Calculated properties

strontium magnesium antimonide SrMg2Sb2 (P-3m1), Al_{Mg}, on 1 of 12 sublattice sites / DFT (r2SCAN) / substitution energy E_sub: 1.78 eV
mercury barium copper oxide HgBa2CuO4 (P4/mmm), Ag_{Cu}, on 1 of 4 sublattice sites / DFT (PBEsol) / substitution energy E_sub: 1.20 eV
ZrGeTe4 (Cmc21), Sb_{Te} (site 1 of 4), on 1 of 24 sublattice sites / PET-OMAD-S+D3(BJ) (machine-learned potential) / substitution energy E_sub: 0.73 eV
rhenium molybdenum oxide Re2MoO9 (Cmmm), P_{O} (site 3 of 4), on 1 of 18 sublattice sites / DFT (PBE) / substitution energy E_sub: 6.82 eV
cadmium aluminum sulfide CdAl2S4 (I41/amd), Si_{Al}, on 1 of 8 sublattice sites / rSCAN (remark: doubtful: it includes the strain energy of another functional's geometry) / substitution energy E_sub: 3.06 eV
TeS3 (Im-3m), Se_{Te}, on 1 of 8 sublattice sites / PET-OMAD-S (machine-learned potential) / substitution energy E_sub: 0.12 eV
indium copper oxide InCu3O2 (R-3m), Zn_{Cu}, on 1 of 12 sublattice sites / DFT (PBE) (remark: doubtful: it includes the strain energy of another functional's geometry) / substitution energy E_sub: -0.11 eV
Ge3Si3N8 (C2), B_{Ge} (site 1 of 2), on 1 of 6 sublattice sites / PBE+D3(BJ) (remark: doubtful: it includes the strain energy of another functional's geometry) / substitution energy E_sub: -0.18 eV
Au2Ag3Cu3 intermetallic (P4mm), Pt_{Au} (next to 4 Ag and 8 Cu), on 1 of 8 sublattice sites / WC (remark: doubtful: it includes the strain energy of another functional's geometry) / substitution energy E_sub: -0.27 eV
Mg2ZnO3 (P-3m1), Li substituting for Mg, under +1.2% of biaxial strain in the (0001) plane ({111} on the underlying cubic axes), 1 in 8 / DFT (LDA) / substitution energy E_sub: 3.26 eV
indium gallium aluminum nitride InGaAl2N4 (P-42m), Sn_{In}, on 1 of 4 sublattice sites / PET-OMat-S (machine-learned potential) / substitution energy E_sub: 0.39 eV
sodium chromium sulfide NaCrS2 (R-3m), P_{S}, -3% (0001) epitaxial strain, dopant fraction 1/14 / WC (remark: doubtful: it includes the strain energy of another functional's geometry) / substitution energy E_sub: 2.06 eV
yavapaiite-type BaGeP2O8, Cl_{O} (4-fold site), on 1 of 24 sublattice sites / vdW-DF-cx (remark: doubtful: it includes the strain energy of another functional's geometry) / substitution energy E_sub: 3.75 eV
tetragonal rutile VO2, Bi_{V}, on 1 of 8 sublattice sites / DFT (PBEsol) (remark: doubtful: two programs disagree under PBEsol) / substitution energy E_sub: 4.75 eV
indium bismuth aluminum antimonide In3BiAlSb3 (R3m), Ge_{Al}, on 1 of 4 sublattice sites / DFT (PBE) / substitution energy E_sub: 0.75 eV
trigonal Se (P3221), Br substituting for Se, 1 in 27 / r2SCAN+rVV10 (remark: doubtful: it includes the strain energy of another functional's geometry) / substitution energy E_sub: 0.50 eV